Simulation summary

According to ωB97X-D3(BJ), the gas-phase ligand exchange Ta(CH3O)5 + SiH2Cl2 → Ta(CH3O)4Cl + SiH2ClOCH3 has a newly formed Ta–Cl bond distance in product 1 of 2.39 angstrom, a Mayer's bond order for the new tantalum-chlorine bond in the first-listed product of 0.93, a Ta Hirshfeld charge (first product) of 0.82 e, a length of the new silicon–oxygen bond in the second reaction product of 1.63 angstrom, a second-product Mayer bond order for the newly created Si–O bond of 1.20 and a Hirshfeld atomic charge of Si in the second reaction product of 0.41 e.